Calculated properties

According to LAK ΔSCF on r2SCAN geometries, a metal with a share of the trapped electrons at an O vacancy holding one H (charge -1; with two electrons trapped on metals) in amorphous mixed oxide of indium, gallium and zinc in the atomic proportions 1:1:2 (remark: not checked against measurements; a learned potential made the glass; without the cell's charged background, about 0.2 eV higher per unit of positive charge; most sites may ionize in a larger cell; some sites include a lasting rearrangement of the glass; most sites are probably less stable than at charge +1) has a core-level Zn 2p binding-energy shift (relative to its element's mean in the defect-free film, mean over 6 sites where that is Zn) of -0.14 eV, a core-level Zn 2p binding-energy shift (relative to its element's mean in the defect-free film, lowest of 6 sites where that is Zn) of -0.44 eV and a core-level Zn 2p binding-energy shift (relative to its element's mean in the defect-free film, highest of 6 sites where that is Zn) of 0.06 eV. According to PBE0-D3(BJ), the gas-phase reaction Al(iPr-amd)3 → Al(iPr-amd)2 + iPr-amd (iPr-amd: N,N'-diisopropylacetamidinato) (remark: not checked against measurements) has a bond dissociation enthalpy at 298 K of 454.3 kJ/mol and a reaction entropy at 298 K and 1 bar of 266 J/(mol K). At the r2SCAN with spin–orbit coupling level, tetragonal SrAu2Ga2 (P4/nmm) (r²SCAN geometry) shows a ballistic conductance per area (across the (001) plane) of 0.251 ×10¹⁵ S/m², a ballistic conductance per area (across the (100) plane) of 0.604 ×10¹⁵ S/m², a ballistic conductance per area (across the (110) plane) of 0.583 ×10¹⁵ S/m², a ballistic conductance per area (across the (101) plane) of 0.576 ×10¹⁵ S/m² and a ballistic conductance per area (across the (111) plane) of 0.570 ×10¹⁵ S/m². According to PBEsol, the W/O/W sandwich with bcc (110) leads and an O coverage of 3.5 atoms/nm² (stacking from bottom to top, close-packed rows parallel) (remark: the same calculation in r2SCAN missed its lab check; an idealized interface; the parted faces rebuild) has a work of separation (at the weakest cut) of 5.45 J/m². According to ωB97M-V//ωB97X-D3(BJ), the gas-phase ion-pair formation e⁻ + BH2(OiPr) → BH2⁻ + OiPr⁺ (rearranged) + e⁻ (remark: not checked against measurements; a ground state's spin is unsure) has a thermochemical threshold energy at 0 K of 11.39 eV. According to rev-vdW-DF2, the reaction NH3* → NH2* + H* on Ru(0001) precovered with 1.3 dmpd per nm² (1.59 nm² cell, dmpd: 2,4-dimethylpentadienyl) (remark: this method missed its lab check on clean surfaces' barriers; any barrier to entering the layer is left out) has an energy of the transition state relative to the gas-phase reactant of 0.22 eV. At the r2SCAN+rVV10 level, PH3 on GaN(0001) where each top Ga atom carries either OH (three in four) or H2O (one in four) (molecular adsorption, coverage 0.95 nm⁻²) (remark: not checked against measurements; the slab has an unscreened polarization field; the surface is metastable, as it has a lower form) shows an adsorption energy (negative if bound) of -0.29 eV. At the one-shot HSE06 on r2SCAN+rVV10 orbitals and geometries level, an unsupported 4-cation-layer (101) slab cleaved from ferroelectric o-HfO2 (Pca21) (spontaneous polarization along c, positive termination gains 1 F⁻ and negative termination has 1 O swapped for F, both per 36 Å²) (remark: not checked against measurements; the k-mesh can miss a band edge) shows an electron affinity (from the bulk band edge, polarization's positive face) of 1.89 eV and an electron affinity (from the bulk band edge, polarization's negative face) of 2.59 eV. According to optB88-vdW//r2SCAN+rVV10, the reaction HfI4 → HfI3* + I* at a full inhibitor layer of 3-hexyne (bound by hexyne → C6H9* + ½ H2; 2.7 per nm²), less one molecule per cell, on bare Cu(111) surface (1.48 nm² supercell) (remark: not checked against measurements; the inhibitors move aside, over an unknown barrier) has a transition-state energy (relative to the separated reactants) of -2.16 eV, an activation barrier (from the adsorbed state) of 0.05 eV, a shift of the transition-state energy by the inhibitor (inhibited less uninhibited surface, each at its best site) of -0.20 eV and a reaction energy (from the separated reactants to the adsorbed products) of -2.48 eV. At the PBEsol at r2SCAN's lattice level, the C-C pair (C_O–C_Al) in alpha-Al2O3 (C1 geometry, q = -1) shows a bond length C-C (at the defect) of 1.326 Å. According to r2SCAN, ZrO2 (polar orthorhombic Pca2₁) doped with Mg on 3.12% of the cation sublattice and charge-balanced by vacancies on 1.56% of O sites ((001) film, εxx = εyy = -2%, single SQS cell (Zr31MgO63)) (remark: not checked against measurements) has a mean static permittivity (at fixed strain) of 24.1, a static permittivity normal to the film (at fixed strain) of 27.6, a mean optical permittivity of 4.97, a static permittivity along the long axis a (at fixed strain) of 20.3, a static permittivity along b (at fixed strain) of 24.4 and a static permittivity along the polar axis c (at fixed strain) of 27.6. According to ωB97M-V/SMD//B3LYP-D4 with no outer waters, C6H6O2 in aqueous solution (singlet, protonated at phenolic O ×2; ligand, in any protonation state: catecholate) has a HOMO energy of -8.312 eV, a LUMO energy (may be a diffuse state) of 1.026 eV, a continuum solvation energy of -33.1 kJ/mol and a dipole moment of 3.54 D. At the RPBE + defect scattering theory level, Ni-site Zr in cubic NiAl (Pm-3m) (remark: not checked against measurements) shows a residual resistivity in the dilute limit of 19.3 μΩ cm per at.%. At the r2SCAN+rVV10 level, the reaction ZnCl2(N2H4)* + N2H4(g) → ZnCl2(N2H4)2* at a top Zn atom (originally bonded to 3 O) on bare wurtzite ZnO(10-10) (1.34 nm² cell) (remark: not checked against measurements; a state may be metastable; the last uptake includes an O atom's return to its site) shows a reaction energy of the ligand's uptake of -0.85 eV. At the PBEsol ΔSCF on r2SCAN geometries level, the C-Al pair (C_Si–Al_Si) in α-quartz SiO2 (P3221) (charge -1, atom: O with 1 C at 1.32 Å and 1 Al at 1.77 Å, 1.3 Å from the defect) (remark: such values missed their lab check) shows a core-level O 1s binding-energy shift (relative to the perfect crystal) of -1.42 eV. At the PBEsol level, a P interstitial defect in 3C-SiC (F-43m) (charge state +5) shows an on-site force constant of P (softest direction) of 17.9 eV/Å², an on-site force constant of P (intermediate direction) of 31.7 eV/Å² and an on-site force constant of P (stiffest direction) of 34.8 eV/Å². At the HSE06 level, monoclinic CaCu (P21/m) (DFT-r2SCAN optimised structure, b0 < a0 < c0) shows a mean Fermi velocity of 6.61 ×10⁵ m/s. At the PBE0-D3(BJ)//ωB97X-D3(BJ) level, the gas-phase dissociation GeCl2(NMe3) → GeCl(NMe3) + Cl (remark: not checked against measurements) shows a bond dissociation energy at 0 K of 4.14 eV. At the RPBE//r2SCAN+rVV10 level, the reaction HfCp(NMe2)3 → C11H22HfN3* + H* (by C-H scission; HfCp(NMe2)3 = (cyclopentadienyl)tris(dimethylamido)hafnium) on bare Mo(110) surface (1.12 nm² supercell) (remark: r2SCAN+rVV10 missed its lab check on barriers; crowded by its periodic images) shows an activation barrier (from the adsorbed state) of 0.47 eV and a transition-state energy (relative to the separated reactants) of 0.84 eV. According to harmonic transition-state theory on optB88-vdW//rev-vdW-DF2, the reaction ScCp2Cl* + Al(N(CH3)2)2* → ScCp2* + Al(N(CH3)2)2Cl* on Al/Sc-terminated Al3Sc(111) (remark: the same calculation in rev-vdW-DF2 missed its lab check on barriers) has a log10 of the forward rate constant in s⁻¹ (200 °C, per site at unit coverages) of 6.5, a log10 of the forward rate constant in s⁻¹ (300 °C, per site at unit coverages) of 7.4, a log10 of the forward rate constant in s⁻¹ (400 °C, per site at unit coverages) of 8.0 and a log10 of the backward rate constant in s⁻¹ (300 °C, per site at unit coverages) of 9.2. According to DD-r2SCAN, Co on Al's site in zinc-blende AlAs (F-43m) (in its lowest form at each charge) (remark: not checked against measurements) has an isotropic principal value of the elastic dipole (positive if it expands the crystal) (charge -1, Fermi level at the valence band top) of -0.4 eV. At the transition-state theory on HSE06-D3(BJ)//r2SCAN+rVV10 level, the reaction CHO2* + H* → H2 + CO2* at a full inhibitor layer of HCOOH (bound by HCOOH + NH2* → CHO2* + NH3; 4.3 per nm²) on amorphous Si3N4 with 4.3 NH2 and 4.3 NH per nm² (1.16 nm² cell) (remark: r2SCAN+rVV10 missed its lab check on layers' densities and losses; its edge-sharing tetrahedra may be unusually reactive; one patch of a glass that a learned potential made; the slab has a lower form) shows a Arrhenius activation energy of the forward reaction (250 °C) of 3.64 eV, a log10 of the rate constant of the forward reaction in s⁻¹ (250 °C) of -21.5 and a log10 of the reverse rate constant in s⁻¹ (250 °C) of 6.0. According to r2SCAN+rVV10, Zr:HfO2, tetragonal P42/nmc, 50% cation-site substitution, dopants ordered into adjacent cation planes in turn perpendicular to the polar-phase c axis (variable-cell relaxation to zero stress, Hf16Zr16O64 supercell) has a mean Bader charge of Zr of 2.70 e, a mean Bader charge of Hf of 2.74 e and a mean Bader charge of O of -1.36 e. According to PBE0-D3(BJ)//ωB97X-D3(BJ), the gas-phase ion-pair formation e⁻ + In(NMe2)3 → In(NMe2)2⁺ + NMe2⁻ + e⁻ (remark: not checked against measurements; a ground state's spin is unsure) has a thermochemical threshold energy at 0 K of 8.14 eV. According to r2SCAN-D4//ωB97X-D3(BJ), the gas-phase ion-pair formation e⁻ + V(NEtMe)3 → V(NEtMe)2⁻ + NEtMe⁺ (rearranged) + e⁻ (remark: not checked against measurements) has a thermochemical threshold energy at 0 K of 8.08 eV. At the PBEsol level, aluminum-doped tetragonal ZrO2 (space group P42/nmc) with Al on 6.25% of its cation sites and compensating vacancies on 1.56% of its O sites (-2% biaxial strain relative to the polar phase's (001) plane, lowest-energy orientation for this phase, one Zr30Al2O63 SQS cell) (remark: the same calculation in r2SCAN+rVV10 missed its lab check) shows an energy relative to the polar Pca21 film of -8.3 meV per formula unit. According to HSE06 + Boltzmann transport with a constant mean free path, orthorhombic Ni5Ga3 (Cmmm) (crystal structure from r2SCAN, cell edges c, a, b in order of increasing length) (remark: not checked against measurements) has a transverse orbital magnetoresistance Δρ/ρ (averaged over three axes, with field times mean free path at 100 T nm) of 1.2 %, a transverse orbital magnetoresistance Δρ/ρ (averaged over three axes, with field times mean free path at 1000 T nm) of 29 %, a longitudinal orbital magnetoresistance Δρ/ρ (averaged over three axes, with field times mean free path at 100 T nm) of 0.51 % and a longitudinal orbital magnetoresistance Δρ/ρ (averaged over three axes, with field times mean free path at 1000 T nm) of 13 %. At the PBE0-D3(BJ)//ωB97X-D3(BJ) level, e + TaF(NH2) → F + Ta(NH2)+ + 2e (dissociative ionization, gas phase) (remark: not checked against measurements; a ground state's spin is unsure) shows a thermochemical threshold energy at 0 K of 13.20 eV. At the LAK on r2SCAN geometries level, an In atom (with a share of the trapped electrons; neighbours O at 2.01, 2.15, 2.17 and 2.36 Å; nearest metal Ga at 2.63 Å; 1.63 Å from the defect) at an O vacancy holding one H (charge -1; as H on metal; the missing O was bonded to 2 In and 2 Zn; nearest metals Ga at 1.6 Å, In at 1.6 Å, Zn at 2.1 Å, Ga at 3.2 Å and Zn at 3.4 Å) in amorphous In-Ga-Zn oxide (In:Ga:Zn = 3:1:1) (remark: such values missed their lab check, which had only other elements; a learned potential made the glass; it may ionize in a larger cell; metals trap two of the electrons, and in HSE06 such forms are almost never as stable as charge +1) shows a quadrupole coupling C_Q of ¹¹⁵In of 209 MHz and a field-gradient asymmetry η of 0.62. According to transition-state theory on r2SCAN+rVV10 (no better than guessing on published processes), the initial uptake of tricarbonyl(trimethylenemethane)ruthenium after the inhibitor butanal (100 Pa; a full layer wherever it stays) on clean (001) surface of C54-phase TiSi2 compared with an amorphous SiO2 surface bearing 4.1 OH/nm² (under 10 Pa of precursor) (remark: this method missed its lab check on sticking probabilities; first steps on ideal surfaces, not a film's selectivity; one patch of a glass that a learned potential made; the limits are for a further step that takes 1 s or no time; the reference surface relaxed to a lower form; the slab has a lower form; this approach missed its lab check on selectivity; uptake on TiSi2(001) is rough) has a lower limit of log10 of the uptake rate on TiSi2(001) over that on SiO2 (250 °C) of -16.4 and a upper limit of log10 of the uptake rate on TiSi2(001) over that on SiO2 (250 °C) of -14.9. According to r2SCAN, a Ga atom (bonded to 5 O; 3.65 Å from the defect) at an O vacancy (charge +2; the missing O was bonded to 1 In, 2 Ga and 1 Zn; nearest metals Ga at 2.1 Å, In at 2.2 Å, Ga at 2.3 Å, Zn at 2.4 Å and Ga at 3.6 Å) in a-InGaZnO4 obtained at a quenching rate of 270 K ps⁻¹ (remark: not checked against measurements; a learned potential made the glass; without the cell's charged background, about 0.2 eV higher per unit of positive charge; with the core hole its sign may differ) has an initial-state Ga 1s binding-energy shift (relative to its element's mean in the defect-free film) of 0.31 eV and an initial-state Ga 1s binding-energy shift (relative to the same atom without the defect) of 0.22 eV. According to r2SCAN+rVV10, the ligand transfer O* + SO2Cl2 → O-SO2Cl* + Cl*, which hands Cl to a top Ga atom (originally bonded to 3 O) on bare β-Ga2O3(010) (1.37 nm² cell) (remark: the surface is metastable, as it has a lower form) has a zero-point correction to the activation barrier (from the adsorbed state) of -0.02 eV, a zero-point correction to the transition-state energy (relative to the separated reactants) of 0.02 eV, a zero-point correction to the adsorption energy before reaction of 0.03 eV and a zero-point correction to the reaction energy (from the separated reactants to the product) of 0.06 eV.